DFT results

r2SCAN predicts that the rubidium sodium aluminum fluoride Rb2NaAl3F12 (P2_1/m) (temperature: 300 K) has a lattice thermal conductivity along the a axis within a single 100 nm grain of 1.1 W/(m K), a lattice thermal conductivity κL of an individual 100 nm crystallite along the b axis of 1.9 W/(m K) and an intragrain lattice thermal conductivity along c for a grain size of 100 nm of 1.4 W/(m K).
r2SCAN predicts that the zinc manganese aluminum selenide ZnMnAl4Se8 (C2) (temperature: 300 K) has a lattice thermal conductivity along the a axis within a single 100 nm grain of 3.2 W/(m K), a lattice thermal conductivity κL of an individual 100 nm crystallite along the b axis of 3.9 W/(m K) and an intragrain lattice thermal conductivity along c for a grain size of 100 nm of 3.1 W/(m K).
r2SCAN gives SrCaLaSbO6 (Pc) (temperature: 300 K) a lattice thermal conductivity along the a axis within a single 100 nm grain of 2.2 W/(m K), a lattice thermal conductivity κL of an individual 100 nm crystallite along the b axis of 2.0 W/(m K) and an intragrain lattice thermal conductivity along c for a grain size of 100 nm of 2.3 W/(m K).
r2SCAN predicts that YAgOTe (P4/nmm) (temperature: 300 K) has a lattice thermal conductivity along the a axis within a single 100 nm grain of 2.1 W/(m K), a lattice thermal conductivity κL of an individual 100 nm crystallite along the b axis of 2.1 W/(m K) and an intragrain lattice thermal conductivity along c for a grain size of 100 nm of 0.49 W/(m K).
r2SCAN+U gives MgFe(CO3)2 (P-1) (temperature: 600 K) a lattice thermal conductivity along the a axis within a single 100 nm grain of 4.6 W/(m K), a lattice thermal conductivity κL of an individual 100 nm crystallite along the b axis of 4.4 W/(m K) and an intragrain lattice thermal conductivity along c for a grain size of 100 nm of 3.9 W/(m K).
r2SCAN+rVV10 predicts that the cadmium arsenide CdAs2 (Pna2_1) (temperature: 300 K) has a lattice thermal conductivity along the a axis within a single 100 nm grain of 1.9 W/(m K), a lattice thermal conductivity κL of an individual 100 nm crystallite along the b axis of 1.8 W/(m K) and an intragrain lattice thermal conductivity along c for a grain size of 100 nm of 2.1 W/(m K).
r2SCAN predicts that Y(SeO3)F (P2_1/c) (temperature: 600 K) has a lattice thermal conductivity along the a axis within a single 100 nm grain of 1.8 W/(m K), a lattice thermal conductivity κL of an individual 100 nm crystallite along the b axis of 1.5 W/(m K) and an intragrain lattice thermal conductivity along c for a grain size of 100 nm of 1.4 W/(m K).
r2SCAN gives delta-Y2Si2O7 (Pnma) (temperature: 600 K) a lattice thermal conductivity along the a axis within a single 100 nm grain of 2.2 W/(m K), a lattice thermal conductivity κL of an individual 100 nm crystallite along the b axis of 2.8 W/(m K) and an intragrain lattice thermal conductivity along c for a grain size of 100 nm of 2.5 W/(m K).
r2SCAN+rVV10 gives AgAl3As2Te2 (P-4m2) (at 600 K) a lattice thermal conductivity along the a axis within a single 100 nm grain of 1.5 W/(m K), a lattice thermal conductivity κL of an individual 100 nm crystallite along the b axis of 1.5 W/(m K) and an intragrain lattice thermal conductivity along c for a grain size of 100 nm of 0.42 W/(m K).
r2SCAN gives the magnesium nickel chromium sulfide Mg2NiCr3S8 (R-3m) (temperature: 600 K) (remark: metallic, and in good metals electrons carry most of the heat; the lattice part leaves out scattering by electrons, so may be too high) a lattice thermal conductivity along the a axis within a single 100 nm grain of 2.6 W/(m K), a lattice thermal conductivity κL of an individual 100 nm crystallite along the b axis of 2.6 W/(m K) and an intragrain lattice thermal conductivity along c for a grain size of 100 nm of 1.8 W/(m K).
r2SCAN gives the barium calcium cobalt nitride BaCaCoN2 (C2/m) (temperature: 300 K) a lattice thermal conductivity along the a axis within a single 100 nm grain of 3.9 W/(m K), a lattice thermal conductivity κL of an individual 100 nm crystallite along the b axis of 3.1 W/(m K) and an intragrain lattice thermal conductivity along c for a grain size of 100 nm of 2.8 W/(m K).
r2SCAN+rVV10 gives the barium platinum selenide Ba5PtSe4 (I4/mmm) (temperature: 300 K) a lattice thermal conductivity along the a axis within a single 100 nm grain of 3.6 W/(m K), a lattice thermal conductivity κL of an individual 100 nm crystallite along the b axis of 3.6 W/(m K) and an intragrain lattice thermal conductivity along c for a grain size of 100 nm of 1.5 W/(m K).
r2SCAN+rVV10 gives wurtz-stannite Ag2CdSnS4 (temperature: 300 K) a lattice thermal conductivity along the a axis within a single 100 nm grain of 0.72 W/(m K), a lattice thermal conductivity κL of an individual 100 nm crystallite along the b axis of 0.36 W/(m K) and an intragrain lattice thermal conductivity along c for a grain size of 100 nm of 0.55 W/(m K).
r2SCAN gives GdMoO4Cl (C2/m) (temperature: 300 K) a lattice thermal conductivity along the a axis within a single 100 nm grain of 1.5 W/(m K), a lattice thermal conductivity κL of an individual 100 nm crystallite along the b axis of 1.4 W/(m K) and an intragrain lattice thermal conductivity along c for a grain size of 100 nm of 1.7 W/(m K).
r2SCAN+U gives BiMnSbO6 (P-31c) (temperature: 600 K) a lattice thermal conductivity along the a axis within a single 100 nm grain of 2.8 W/(m K), a lattice thermal conductivity κL of an individual 100 nm crystallite along the b axis of 2.8 W/(m K) and an intragrain lattice thermal conductivity along c for a grain size of 100 nm of 2.2 W/(m K).
r2SCAN+U predicts that Ba2MnTaO6 (I4/mmm) (at 600 K) has a lattice thermal conductivity along the a axis within a single 100 nm grain of 3.0 W/(m K), a lattice thermal conductivity κL of an individual 100 nm crystallite along the b axis of 3.0 W/(m K) and an intragrain lattice thermal conductivity along c for a grain size of 100 nm of 2.4 W/(m K).
r2SCAN+rVV10 gives MoSeS (P-6m2) (temperature: 600 K) a lattice thermal conductivity along the a axis within a single 100 nm grain of 20 W/(m K), a lattice thermal conductivity κL of an individual 100 nm crystallite along the b axis of 20 W/(m K) and an intragrain lattice thermal conductivity along c for a grain size of 100 nm of 0.33 W/(m K).
r2SCAN+rVV10 predicts that PaS2I (Pmmn) (at 300 K) has a lattice thermal conductivity along the a axis within a single 100 nm grain of 4.5 W/(m K), a lattice thermal conductivity κL of an individual 100 nm crystallite along the b axis of 3.2 W/(m K) and an intragrain lattice thermal conductivity along c for a grain size of 100 nm of 0.65 W/(m K).
r2SCAN+rVV10 gives ThNBr (P4/nmm) (temperature: 300 K) a lattice thermal conductivity along the a axis within a single 100 nm grain of 8.6 W/(m K), a lattice thermal conductivity κL of an individual 100 nm crystallite along the b axis of 8.6 W/(m K) and an intragrain lattice thermal conductivity along c for a grain size of 100 nm of 1.2 W/(m K).
r2SCAN gives the copper gold aluminum oxide CuAuAl2O4 (P-6m2) (temperature: 300 K) a lattice thermal conductivity along the a axis within a single 100 nm grain of 26 W/(m K), a lattice thermal conductivity κL of an individual 100 nm crystallite along the b axis of 26 W/(m K) and an intragrain lattice thermal conductivity along c for a grain size of 100 nm of 8.8 W/(m K).
r2SCAN+rVV10 gives the strontium indium sulfide SrIn2S4 (Cccm) (temperature: 300 K) a lattice thermal conductivity along the a axis within a single 100 nm grain of 2.7 W/(m K), a lattice thermal conductivity κL of an individual 100 nm crystallite along the b axis of 1.3 W/(m K) and an intragrain lattice thermal conductivity along c for a grain size of 100 nm of 1.4 W/(m K).
r2SCAN+U gives the palladium chromium oxide PdCr2O6 (Pnnm) (temperature: 600 K) a lattice thermal conductivity along the a axis within a single 100 nm grain of 5.3 W/(m K), a lattice thermal conductivity κL of an individual 100 nm crystallite along the b axis of 11 W/(m K) and an intragrain lattice thermal conductivity along c for a grain size of 100 nm of 9.2 W/(m K).
r2SCAN+U gives the potassium uranium fluoride K2UF6 (P-62m) (temperature: 300 K) a lattice thermal conductivity along the a axis within a single 100 nm grain of 1.1 W/(m K), a lattice thermal conductivity κL of an individual 100 nm crystallite along the b axis of 1.1 W/(m K) and an intragrain lattice thermal conductivity along c for a grain size of 100 nm of 3.1 W/(m K).
r2SCAN gives Ga2O(PO4) (P-1) (temperature: 300 K) a lattice thermal conductivity along the a axis within a single 100 nm grain of 2.7 W/(m K), a lattice thermal conductivity κL of an individual 100 nm crystallite along the b axis of 1.8 W/(m K) and an intragrain lattice thermal conductivity along c for a grain size of 100 nm of 2.4 W/(m K).
r2SCAN gives the magnesium vanadium oxide Mg3V2O8 (R-3m) (temperature: 600 K) a lattice thermal conductivity along the a axis within a single 100 nm grain of 3.9 W/(m K), a lattice thermal conductivity κL of an individual 100 nm crystallite along the b axis of 3.9 W/(m K) and an intragrain lattice thermal conductivity along c for a grain size of 100 nm of 4.0 W/(m K).
r2SCAN+U predicts that LaCr3(BO3)4 (R32) (at 600 K) has a lattice thermal conductivity along the a axis within a single 100 nm grain of 3.7 W/(m K), a lattice thermal conductivity κL of an individual 100 nm crystallite along the b axis of 3.7 W/(m K) and an intragrain lattice thermal conductivity along c for a grain size of 100 nm of 3.1 W/(m K).
r2SCAN gives the chromium vanadium selenide CrV3Se6 (P-1) (temperature: 600 K) a lattice thermal conductivity along the a axis within a single 100 nm grain of 1.0 W/(m K), a lattice thermal conductivity κL of an individual 100 nm crystallite along the b axis of 0.98 W/(m K) and an intragrain lattice thermal conductivity along c for a grain size of 100 nm of 0.88 W/(m K).
r2SCAN gives Li2Sn(OH)6 (P2_1/c) (temperature: 300 K) a lattice thermal conductivity along the a axis within a single 100 nm grain of 4.2 W/(m K), a lattice thermal conductivity κL of an individual 100 nm crystallite along the b axis of 3.1 W/(m K) and an intragrain lattice thermal conductivity along c for a grain size of 100 nm of 3.1 W/(m K).
r2SCAN+U predicts that SrCo2(PO4)2 (P-1) (temperature: 600 K) has a lattice thermal conductivity along the a axis within a single 100 nm grain of 1.3 W/(m K), a lattice thermal conductivity κL of an individual 100 nm crystallite along the b axis of 1.1 W/(m K) and an intragrain lattice thermal conductivity along c for a grain size of 100 nm of 1.2 W/(m K).
r2SCAN predicts that the strontium zinc tungsten nitride SrZn2WN4 (I-42m) (temperature: 300 K) has a lattice thermal conductivity along the a axis within a single 100 nm grain of 5.3 W/(m K), a lattice thermal conductivity κL of an individual 100 nm crystallite along the b axis of 5.3 W/(m K) and an intragrain lattice thermal conductivity along c for a grain size of 100 nm of 3.4 W/(m K).
r2SCAN predicts that AgCrTeF2 (P4/mmm) (temperature: 300 K) (remark: metallic, and in good metals electrons carry most of the heat; the lattice part leaves out scattering by electrons, so may be too high) has a lattice thermal conductivity along the a axis within a single 100 nm grain of 9.8 W/(m K), a lattice thermal conductivity κL of an individual 100 nm crystallite along the b axis of 9.8 W/(m K) and an intragrain lattice thermal conductivity along c for a grain size of 100 nm of 1.3 W/(m K).
r2SCAN+rVV10 gives Hf2Se3S (P-3m1) (at 300 K) a lattice thermal conductivity along the a axis within a single 100 nm grain of 5.4 W/(m K), a lattice thermal conductivity κL of an individual 100 nm crystallite along the b axis of 5.4 W/(m K) and an intragrain lattice thermal conductivity along c for a grain size of 100 nm of 0.95 W/(m K).